First-principles data

compound & space group & system & functional & remark & result & experimental value \\
\hline
K$_3$SbTe$_3$ & No. 198 & (100) slab & r2SCAN+rVV10 & - & surface energy 0.3 J/m2 & - \\
Ti$_2$VC$_3$ & No. 164 & - & r2SCAN meta-GGA & - & volume 10 Å³/atom & - \\
YSc3O6 & P21/m & - & r2SCAN meta-GGA & - & volume 12 Å³/atom & - \\
Bi$_2$In$_2$Te$_5$ & No. 164 & (0001) slab & r2SCAN+rVV10 & - & surface energy 0.2 J/m2 & - \\
Zr$_6$ZnN & No. 2 & - & r2SCAN meta-GGA & - & bulk modulus 107 GPa & - \\
Sr$_3$BiBr$_3$ & No. 214 & - & r2SCAN+rVV10 & - & net magnetic moment 0.0 μB/atom & - \\
Pb$_2$OF$_2$ & No. 137 & - & r2SCAN+rVV10 & - & bulk modulus 38 GPa & - \\
Zr$_5$Al$_3$ & No. 140 & - & r2SCAN meta-GGA & the magnetic order is undecided & largest atomic moment 0.37 μB; magnetisation 0.18 T; size of the spin polarisation at Fermi level 32 %; lead of parallel spins over the best other order 0.0 meV per magnetic atom & - \\
ScTe & P63/mmc & - & DFT (PBEsol) & - & density 5.88 g/cm³; energy above competing phases 9 meV/atom; states at Fermi level 0.52 per eV per atom & ScTe (hexagonal, P63/mmc): density = 5.65 g/cm³ (298 K) \\
TiSn$_2$O$_6$ & No. 113 & - & HSE06 hybrid DFT & - & formation energy -2.2 eV/atom & - \\
ordered ScSe$_{0.8}$S$_{0.2}$ & No. 87 & - & r2SCAN+rVV10 & - & bulk modulus 90 GPa & - \\
Nb5Co & Cmmm & - & r2SCAN meta-GGA & - & formation energy 0.0 eV/atom & - \\
Li$_3$FeCr$_2$O$_6$ & No. 12 & - & r2SCAN meta-GGA & - & computed band gap 0.8 eV & - \\
Co3AgN & Pm-3m & - & r2SCAN meta-GGA & - & bulk modulus 201 GPa & - \\
Ba2CuSi & R3m & - & the RPA on formation and cohesion (on r2SCAN's orbitals) & - & formation energy by the RPA -0.28 eV per atom; cohesive energy by the RPA 3.11 eV per atom & - \\
ZnNiTe$_3$O$_8$ & No. 5 & - & HSE06 hybrid DFT & - & computed band gap 4.3 eV & - \\
bismuth titanium niobate & No. 4 & - & r2SCAN meta-GGA & - & volume 13 Å³/atom & - \\
Ca$_3$Tl$_2$Ge$_3$ & No. 62 & - & r2SCAN meta-GGA & - & density 6.05 g/cm³; energy above competing phases 118 meV/atom; cohesive energy 3.21 eV/atom; states at Fermi level 0.05 per eV per atom & - \\
ordered Hf$_{0.75}$Zr$_{0.125}$Ti$_{0.125}$ & No. 187 & (0001) slab & r2SCAN meta-GGA & - & adsorption energy of whole H2O in r2SCAN -0.87 eV & - \\
platinum(IV) sulfide & No. 164 & H$_{\mathrm{i}}$ & the study of a defect (r2SCAN+rVV10, against HSE06's band edges) & - & defect's formation energy in mid-gap, under the growth that favours it 1.45 eV & - \\
Zr$_2$PSe$_2$ & No. 166 & (0001) slab & r2SCAN+D4 & - & work function 5.4 eV & - \\
Sn2Te5 & C2/m & - & HSE06 with spin-orbit coupling & - & computed band gap 0.0 eV & - \\
ordered In$_{0.5}$Ga$_{1.5}$O$_3$ & No. 8 & - & r2SCAN meta-GGA & - & density 5.97 g/cm³; energy above competing phases 96 meV/atom; cohesive energy 4.73 eV/atom & - \\
Sc4InN3 & P63/mmc & - & r2SCAN+rVV10 & - & volume 14 Å³/atom & - \\